DFT results

## K4Li4TeSe3 in Pm, monoclinic
r²SCAN results
direction-averaged hole mass m_h (harmonic mean): 0.779 m_0
highest phonon frequency at q = 0 for the cell used in the calculation: 334.8 cm^-1
mixing energy relative to KLiTe and KLiSe in the Pnma structure: 9.693 meV/atom

## LaCu2BiO2S2 in P4mm, tetragonal
MS-B86bl results
remark: doubtful
direction-averaged hole mass m_h (harmonic mean): 1.568 m_0

## Li3AgSi2O6 in P21, monoclinic
r²SCAN results
direction-averaged hole mass m_h (harmonic mean): 3.071 m_0

## B2CTe in I-42d
mTASK results
direction-averaged hole mass m_h (harmonic mean): 0.333 m_0

## CsNaNb2O6 in Pm, monoclinic
SG4 results
remark: doubtful
direction-averaged hole mass m_h (harmonic mean): 1.638 m_0

## NaTlCdS2 in C2/m
optB88-vdW results
direction-averaged hole mass m_h (harmonic mean): 0.494 m_0

## Rb2LaScS4 in P2/m
r2SCAN+D3(BJ)-ATM results
direction-averaged hole mass m_h (harmonic mean): 0.679 m_0

## MgTa2S6 in C2/m, monoclinic
r²SCAN results
remark: doubtful
direction-averaged hole mass m_h (harmonic mean): 1.353 m_0